Formula  Space group  Case  Functional  Remark  Energy barrier for migration parallel to [001] [eV]  Upper limit on the migration energy for diffusion in all three dimensions [eV]  E_saddle,max (solute hops) − E_min (solute–vacancy pair) [eV]
Ni2Al3  #164  vacancy-mediated Ag diffusion, occupying the Ni lattice site, associated with a missing Ni atom  PBEsol on r²SCAN geometries  not checked against measurements; the whole cell distorts, so it may depend on the cell's size; an upper bound; activation energies built on it missed their lab check  2.74  2.87  2.20